| compound | method | remark | net Bader charge on the adsorbate [e] | work function change on adsorption (one adsorbate per 1.01 nm²) [eV] | highest harmonic wavenumber of the adsorbate [cm-1] |
|---|---|---|---|---|---|
| Ru(PF₃)₂/RuAl(110) with mixed Al/Ru termination | rev-vdW-DF2 | a pose with a barely broken bond is lower; some starts fell apart, so it may be short-lived | -0.93 | 0.53 | 813 |